Simulation summary

| Formula | Method | Remark | Result |
|---|---|---|---|
| Im-3m Fe(110) on F-43m BeS(110) | r²SCAN+rVV10 | this method failed a lab check: work of separation | ideal work of separation (W_sep) 1.63 J m⁻² |
| GaSb/In0.0625Al0.9375As on AlAs0.55Sb0.45(001) | HSE06 + SOC | - | electron barrier from GaSb into In0.0625Al0.9375As -0.244 eV; hole barrier from GaSb into In0.0625Al0.9375As 1.25 eV; theoretical bandgap of GaSb 0.650 eV; theoretical bandgap of In0.0625Al0.9375As 1.65 eV |
| Pm-3m ScF3(110)/I-42d CuGaS2(101) | r²SCAN+rVV10 | - | ideal work of separation (W_sep) 0.703 J m⁻²; d_min (film–substrate) 1.89 Å; interfacial dipole 1.44 eV |
| P6_3/mmc Ti(0001)/P6_3/mmc GaSe(0001), coincidence cell 2 | r²SCAN+rVV10 | this method failed a lab check: work of separation | ideal work of separation (W_sep) 1.97 J m⁻² |